- protolysis NiCl2 + CH3CH(CH3)OH → Ni(CH3CH(CH3)O)Cl + HCl (gas phase): ωB97X-D3(BJ) Ni-Cl distance (reacting bond in the first reactant) 2.07 Å, Ni-Cl Mayer bond order (reacting bond in the first reactant) 1.15, Hirshfeld charge on the Ni in the first reactant 0.41 e, H-O distance (reacting bond in the second reactant) 0.96 Å, H-O Mayer bond order (reacting bond in the second reactant) 0.98
- the reactant complex of the gas-phase ligand exchange Ni(tmeda)Cl2 + Al(CH3)3 → Ni(tmeda)(CH3)Cl + Al(CH3)2Cl, triplet; tmeda: tetramethylethylenediamine: ωB97X-V Ni-Cl distance (bond that the reaction breaks) 2.28 Å, Ni-Cl Mayer bond order (bond that the reaction breaks) 0.64, Al-C distance (bond that the reaction breaks) 1.99 Å, Al-C Mayer bond order (bond that the reaction breaks) 0.96, Ni-C distance (bond that the reaction forms) 3.38 Å, Ni-C Mayer bond order (bond that the reaction forms) 0.06
- entrance-channel complex of the gas-phase NiCl2 + SiH(CH3)3 → NiHCl + SiCl(CH3)3 exchange reaction, triplet: ωB97X-D3(BJ) Ni-Cl distance (bond that the reaction breaks) 2.12 Å, Ni-Cl Mayer bond order (bond that the reaction breaks) 0.99, Si-H distance (bond that the reaction breaks) 1.55 Å, Si-H Mayer bond order (bond that the reaction breaks) 0.60, Ni-H distance (bond that the reaction forms) 1.70 Å, Ni-H Mayer bond order (bond that the reaction forms) 0.35